InMe3 adsorbed on fluorinated bixbyite Y2O3(111), with 3.1 bridging F per nm² (coverage 0.52 per nm², intact) was studied in r2SCAN+rVV10, where its min. d(C–Y), adsorbate C to surface Y equals 2.78 Å, its min. d(In–O), adsorbate In to surface O equals 2.21 Å, its largest Δr(In–C) upon adsorption equals 0.092 Å and its largest Δr(C–H) upon adsorption equals 0.010 Å.